Calculated properties

With DFT-r2SCAN, we obtain for LaTcSi (P4/nmm) a field gradient Vzz (La) of -4.23 ×10²¹ V/m², a field gradient's asymmetry (La) of 0.00, a quadrupole coupling size (La) of 21.1 MHz, a highest NQR line (La) of 4.52 MHz, a field gradient Vzz (Tc) of 15.6 ×10²¹ V/m² and a field gradient's asymmetry (Tc) of 0.00.
With r2SCAN+U, we obtain for Ba2BiCu3O6 (P4/mmm) a field gradient Vzz (Ba) of 14.0 ×10²¹ V/m², a field gradient's asymmetry (Ba) of 0.00, a quadrupole coupling size (Ba) of 80.1 MHz, a highest NQR line (Ba) of 40.0 MHz, a field gradient Vzz (Bi) of -5.20 ×10²¹ V/m² and a field gradient's asymmetry (Bi) of 0.00.
Calculations on LaMgZn (P-6m2) with DFT-r2SCAN yield a field gradient Vzz (La) of 12.7 ×10²¹ V/m², a field gradient's asymmetry (La) of 0.00, a quadrupole coupling size (La) of 63.5 MHz, a highest NQR line (La) of 13.6 MHz, a field gradient Vzz (Mg) of 1.18 ×10²¹ V/m² and a field gradient's asymmetry (Mg) of 0.00.
Calculations on Zr4CuSnC2 (P-6m2) with DFT-r2SCAN yield a field gradient Vzz (C) of 0.14 ×10²¹ V/m² and a field gradient's asymmetry (C) of 0.00.
Calculations on LuPdZn (P-62m) with DFT-r2SCAN yield a field gradient Vzz (Lu) of 3.05 ×10²¹ V/m², a field gradient's asymmetry (Lu) of 0.37, a quadrupole coupling size (Lu) of 257 MHz, a highest NQR line (Lu) of 54.4 MHz, a field gradient Vzz (Zn) of -0.94 ×10²¹ V/m² and a field gradient's asymmetry (Zn) of 0.89.
With DFT-r2SCAN, we obtain for Sr2InGa2 (P4/mbm) a field gradient Vzz (Sr) of 3.45 ×10²¹ V/m², a field gradient's asymmetry (Sr) of 0.57, a quadrupole coupling size (Sr) of 25.5 MHz, a highest NQR line (Sr) of 4.13 MHz, a field gradient Vzz (In) of -5.04 ×10²¹ V/m² and a field gradient's asymmetry (In) of 0.00.
Calculations on ScNiCu2 (I4/mmm) with DFT-r2SCAN yield a field gradient Vzz (Sc) of 0.30 ×10²¹ V/m², a field gradient's asymmetry (Sc) of 0.00, a quadrupole coupling size (Sc) of 1.59 MHz, a highest NQR line (Sc) of 0.340 MHz, a field gradient Vzz (Ni) of -7.79 ×10²¹ V/m² and a field gradient's asymmetry (Ni) of 0.00.
Calculations on Li10N3Br (P-6m2) with DFT-r2SCAN yield a field gradient Vzz (N) of -0.71 ×10²¹ V/m², a field gradient's asymmetry (N) of 0.20, a quadrupole coupling size (N) of 0.350 MHz, a highest NQR line (N) of 0.280 MHz, a field gradient Vzz (Br) of 2.05 ×10²¹ V/m² and a field gradient's asymmetry (Br) of 0.00.
With r2SCAN+rVV10, we obtain for Ac2Ga2S (R-3m) a field gradient Vzz (S) of -1.00 ×10²¹ V/m², a field gradient's asymmetry (S) of 0.00, a quadrupole coupling size (S) of 1.68 MHz and a highest NQR line (S) of 0.841 MHz.
With DFT-r2SCAN, we obtain for Zr2FeCo (P4/mmm) a field gradient Vzz (Zr) of 0.03 ×10²¹ V/m², a field gradient Vzz (Fe) of 0.53 ×10²¹ V/m², a field gradient's asymmetry (Fe) of 0.00, a field gradient Vzz (Co) of -0.55 ×10²¹ V/m², a field gradient's asymmetry (Co) of 0.00 and a quadrupole coupling size (Co) of 5.59 MHz.
Calculations on FeVMoO7 (P-1) with r2SCAN+U yield a field gradient Vzz (Fe) of 1.58 ×10²¹ V/m², a field gradient's asymmetry (Fe) of 0.83, a field gradient Vzz (V) of -1.80 ×10²¹ V/m², a field gradient's asymmetry (V) of 0.93, a quadrupole coupling size (V) of 2.26 MHz and a highest NQR line (V) of 0.439 MHz.
Calculations on Ca2LaBiN (P4/mmm) with r2SCAN+rVV10 yield a field gradient Vzz (N) of -3.04 ×10²¹ V/m², a field gradient's asymmetry (N) of 0.00, a quadrupole coupling size (N) of 1.50 MHz and a highest NQR line (N) of 1.13 MHz.
With r2SCAN+rVV10, we obtain for GeSbSe (Pnna) a field gradient Vzz (Sb) of -19.4 ×10²¹ V/m², a field gradient's asymmetry (Sb) of 0.24, a quadrupole coupling size (Sb) of 255 MHz, a highest NQR line (Sb) of 75.7 MHz, a field gradient Vzz (Se) of -36.9 ×10²¹ V/m² and a field gradient's asymmetry (Se) of 0.37.
With DFT-r2SCAN, we obtain for NpSi2 (I41/amd) a field gradient Vzz (Si) of -2.51 ×10²¹ V/m² and a field gradient's asymmetry (Si) of 0.14.
Calculations on La3ScAl8 (P3m1) with DFT-r2SCAN yield a field gradient Vzz (Sc) of -0.29 ×10²¹ V/m², a field gradient's asymmetry (Sc) of 0.00, a quadrupole coupling size (Sc) of 1.53 MHz and a highest NQR line (Sc) of 0.329 MHz.
Calculations on V2Pd8Cu (C2/m) with DFT-r2SCAN yield a field gradient Vzz (V) of -0.96 ×10²¹ V/m², a field gradient's asymmetry (V) of 0.99, a quadrupole coupling size (V) of 1.21 MHz, a highest NQR line (V) of 0.231 MHz, a field gradient Vzz (Cu) of 0.54 ×10²¹ V/m² and a field gradient's asymmetry (Cu) of 0.74.